First-principles data

Q: What does HSE06 ΔSCF on r2SCAN+rVV10 geometries give for an N atom (in C12H33HfN4; bonded to 2 C and Hf; one of 3 alike) of reacted Hf(NEtMe)4 (turned into C12H33HfN4 (with H from the slab, on O)) on β-Si3N4(0001) with 6.0 OH and 6.0 NH per nm² (coverage 0.67 per nm²) (remark: its lab check passed, but had no case like this; the surface is metastable, as it has a lower form; other products may be lower)?
A: The N 1s core ionization energy (relative to the vacuum level of the surface with no adsorbate, calibrated using one experimental peak) is 403.17 eV and the nitrogen 1s core-electron binding energy shift (ΔCEBE) from the same level in the substrate is 0.27 eV.